DFT results

* InGa$_2$BN$_4$ (Cm): PBEsol V/N 11 Å³/atom
* GaAl$_3$P$_4$ (Pmm2): HSE06 calculated E$_{gap}$ 0.0 eV